[RPBE at r²SCAN's lattice] sinoite (Si2N2O), H_i-C_N pair, q = 0, point group C1: H–C bond length at the defect = 1.106 Å
[RPBE] Th solute atom at the [001] symmetric tilt Σ5 (210) grain boundary in face-centred cubic Ir, 1 solute atom per 0.83 nm² (remark: the same calculation in r2SCAN missed its lab check): E_seg at the most favorable segregation site, relative to a substitutional site in bulk Ir (negative if bound) = -2.80 eV
[ωB97M-V//ωB97X-D3(BJ)] gas-phase electron-impact dissociative ionization MoO2Cl2(AsH3) + e⁻ → AsH3⁺ + MoO2Cl2 + 2e⁻ (remark: not checked against measurements): thermochemical threshold at 0 K = 9.75 eV
[harmonic transition-state theory on rev-vdW-DF2] COH* → OH* + C* on Si-terminated Mo3Si(110) (remark: this method missed its lab check on barriers): log10(k1/s⁻¹), forward step, T = 200 °C = 4.2, log10(k1/s⁻¹), forward step, T = 300 °C = 5.6, log10(k1/s⁻¹), forward step, T = 400 °C = 6.6, common logarithm of the rate constant of the back reaction in s⁻¹ per site, at 300 °C and unit coverages = 1.4